Simulation summary

Within r²SCAN, AlGe2Se [P-3m1] is found to have an energy separation to the next band at the valence band maximum of 0.00 eV, a smallest splitting between the lowest and next conduction bands near the conduction band minimum of 0.57 eV, a smallest energy separation to the next band among states near the valence band maximum of 0.00 eV and an average intralayer effective mass of electrons at the r²SCAN level of 0.44 m0. YSc2Se3Cl3 [#2] was studied in r²SCAN+rVV10, where its energy separation to the next band at the valence band maximum equals 0.41 eV, its smallest splitting between the lowest and next conduction bands near the conduction band minimum equals 0.00 eV, its smallest energy separation to the next band among states near the valence band maximum equals 0.32 eV, its magnitude of the exchange splitting of the conduction band edge equals 0.00 eV, its magnitude of the exchange splitting of the valence band edge equals 0.00 eV and its average in-plane m_h* equals 0.43 m0. Mg2Mn3Se3S2 [#139] was studied in r²SCAN, where its energy separation to the next band at the valence band maximum equals 0.38 eV, its smallest splitting between the lowest and next conduction bands near the conduction band minimum equals 0.11 eV and its smallest energy separation to the next band among states near the valence band maximum equals 0.23 eV. Sr2ZnN2 [I4/mmm] was studied in r²SCAN+rVV10, where its energy separation to the next band at the valence band maximum equals 0.00 eV, its smallest splitting between the lowest and next conduction bands near the conduction band minimum equals 1.31 eV, its smallest energy separation to the next band among states near the valence band maximum equals 0.00 eV and its limited electron DOS mass equals 0.51 m0. RbNbS2 [#160] was studied in r²SCAN+rVV10, where its energy separation to the next band at the valence band maximum equals 2.92 eV, its smallest splitting between the lowest and next conduction bands near the conduction band minimum equals 1.16 eV and its minimum vertical separation between the two highest valence bands near the VBM equals 2.81 eV. BeGeO3 [#12] was studied in r²SCAN, where its energy separation to the next band at the valence band maximum equals 1.21 eV, its smallest splitting between the lowest and next conduction bands near the conduction band minimum equals 1.73 eV, its smallest energy separation to the next band among states near the valence band maximum equals 0.87 eV, its magnitude of the exchange splitting of the conduction band edge equals 0.00 eV and its magnitude of the exchange splitting of the valence band edge equals 0.00 eV. Within r²SCAN+rVV10, In2GaSbSe3 [#156] is found to have an energy separation to the next band at the valence band maximum of 0.00 eV, a smallest splitting between the lowest and next conduction bands near the conduction band minimum of 0.40 eV, a smallest energy separation to the next band among states near the valence band maximum of 0.00 eV, a mean effective mass m* of the heavier charge carrier of 0.37 m0 and a contrast between the preferred directions of electrons and holes of 14.3. Within r²SCAN, CaMn5As4 [#164] is found to have an energy separation to the next band at the valence band maximum of 0.00 eV, a smallest splitting between the lowest and next conduction bands near the conduction band minimum of 0.00 eV and a smallest energy separation to the next band among states near the valence band maximum of 0.00 eV. Within r²SCAN, Ba2PdO3 [Immm] is found to have an energy separation to the next band at the valence band maximum of 0.35 eV, a smallest splitting between the lowest and next conduction bands near the conduction band minimum of 2.34 eV, a smallest energy separation to the next band among states near the valence band maximum of 0.24 eV, a magnitude of the exchange splitting of the conduction band edge of 0.00 eV, a magnitude of the exchange splitting of the valence band edge of 0.00 eV and a mean effective mass m* of the heavier charge carrier of 2.04 m0. TlFeS2 [#119] was studied in r²SCAN+rVV10, where its energy separation to the next band at the valence band maximum equals 0.36 eV, its smallest splitting between the lowest and next conduction bands near the conduction band minimum equals 0.13 eV and its smallest energy separation to the next band among states near the valence band maximum equals 0.25 eV. Within r²SCAN+rVV10, Ga5Te6Cl3 [#6] is found to have an energy separation to the next band at the valence band maximum of 1.44 eV, a smallest splitting between the lowest and next conduction bands near the conduction band minimum of 0.09 eV, a smallest energy separation to the next band among states near the valence band maximum of 1.23 eV, a lightest in-plane hole effective mass of 0.26 m0 and a hole mass anisotropy ratio m*_max/m*_min in the layer plane of 56.6. K2PtS2 [#71] was studied in r²SCAN+rVV10, where its energy separation to the next band at the valence band maximum equals 0.97 eV, its smallest splitting between the lowest and next conduction bands near the conduction band minimum equals 2.06 eV and its smallest energy separation to the next band among states near the valence band maximum equals 0.89 eV. Within r²SCAN+rVV10, RbAuI3 [C2/m] is found to have an energy separation to the next band at the valence band maximum of 0.44 eV, a smallest splitting between the lowest and next conduction bands near the conduction band minimum of 2.41 eV, a smallest energy separation to the next band among states near the valence band maximum of 0.26 eV and a DOS effective mass (electron or hole, whichever is larger) of 1.10 m0. Within r²SCAN+rVV10, Rb4BaAs2Se [#140] is found to have an energy separation to the next band at the valence band maximum of 0.01 eV, a smallest splitting between the lowest and next conduction bands near the conduction band minimum of 0.80 eV, a smallest energy separation to the next band among states near the valence band maximum of 0.00 eV, a mean effective mass m* of the heavier charge carrier of 0.61 m0 and a contrast between the preferred directions of electrons and holes of 43.6. Ca4GeS5 [#11] was studied in r²SCAN+rVV10, where its energy separation to the next band at the valence band maximum equals 1.40 eV, its smallest splitting between the lowest and next conduction bands near the conduction band minimum equals 0.56 eV, its smallest energy separation to the next band among states near the valence band maximum equals 1.03 eV, its magnitude of the exchange splitting of the conduction band edge equals 0.00 eV, its magnitude of the exchange splitting of the valence band edge equals 0.00 eV and its mean effective mass m* of the heavier charge carrier equals 0.58 m0. Within r²SCAN, WSi2N4 [#194] is found to have an energy separation to the next band at the valence band maximum of 0.15 eV, a smallest splitting between the lowest and next conduction bands near the conduction band minimum of 0.00 eV and a smallest energy separation to the next band among states near the valence band maximum of 0.00 eV. Within r²SCAN, Ba2HfS4 [#139] is found to have an energy separation to the next band at the valence band maximum of 0.16 eV, a minimum same-k energy spacing from the lowest conduction band to the next near the conduction band minimum of 0.92 eV and a smallest energy separation to the next band among states near the valence band maximum of 0.09 eV. KCrHfS4 [#10] was studied in r²SCAN, where its energy separation to the next band at the valence band maximum equals 0.20 eV, its smallest splitting between the lowest and next conduction bands near the conduction band minimum equals 0.04 eV and its smallest energy separation to the next band among states near the valence band maximum equals 0.15 eV. Li3BN2 [P42/mnm] was studied in r²SCAN, where its energy separation to the next band at the valence band maximum equals 0.00 eV, its smallest splitting between the lowest and next conduction bands near the conduction band minimum equals 0.00 eV, its smallest energy separation to the next band among states near the valence band maximum equals 0.00 eV, its magnitude of the exchange splitting of the conduction band edge equals 0.00 eV and its magnitude of the exchange splitting of the valence band edge equals 0.00 eV. InSn2Br5 [#140] was studied in r²SCAN, where its energy separation to the next band at the valence band maximum equals 0.26 eV, its smallest splitting between the lowest and next conduction bands near the conduction band minimum equals 0.43 eV, its smallest energy separation to the next band among states near the valence band maximum equals 0.10 eV, its magnitude of the exchange splitting of the conduction band edge equals 0.00 eV and its magnitude of the exchange splitting of the valence band edge equals 0.00 eV. Within r²SCAN, TlFeSe2 [I-4m2] is found to have an energy separation to the next band at the valence band maximum of 0.51 eV, a smallest splitting between the lowest and next conduction bands near the conduction band minimum of 0.11 eV and a smallest energy separation to the next band among states near the valence band maximum of 0.41 eV. Ba4ZnTiTa2O12 [#123] was studied in r²SCAN, where its energy separation to the next band at the valence band maximum equals 0.78 eV, its smallest splitting between the lowest and next conduction bands near the conduction band minimum equals 0.72 eV, its smallest energy separation to the next band among states near the valence band maximum equals 0.07 eV, its magnitude of the exchange splitting of the conduction band edge equals 0.00 eV and its magnitude of the exchange splitting of the valence band edge equals 0.00 eV.